Simulation summary

When AlCCrTa (11-20) (P-6m2) (7.4 Å film) is calculated with r2SCAN+rVV10, the density of states within about 0.2 eV of the Fermi level is 0.392 states/eV per atom, the spin polarisation near the Fermi level is 32.33 % and the largest spin moment on one atom is 2.722 μB. When a (100)-oriented film of AsTiZr (about 8 Å thick) is calculated with MS1, the density of states within about 0.2 eV of the Fermi level is 0.948 states/eV per atom.